Simulation summary

CsKTl2Pb2 in P4mm by DFT-PBEsol => volume per atom 38.3 Å³ per atom
Y3TiO in Pm-3m by DFT-PBEsol => formation energy -1.09 eV/atom
Zn₄TeSSe₂ in P222₁, 2 + 2 superlattice by PET-OMat-S (machine-learned potential) => formation energy -0.65 eV/atom
CoNiInSb in Pmn2₁ by DFT-r2SCAN => formation energy -0.04 eV/atom
Ti2Ta2Ru2Co3Ni3 in R3m, 1 + 1 superlattice by DFT-PBEsol => formation energy -0.27 eV/atom
ScInTeSe in Pm, 2 + 2 superlattice by DFT-r2SCAN => volume per atom 31.0 Å³ per atom
Ba₂LiCuAs₂ in Amm2, 2 + 2 superlattice by DFT-r2SCAN => electron effective mass m* 0.23 m_0
MgHfZrPd in P4mm by DFT-PBEsol => volume per atom 19.4 Å³ per atom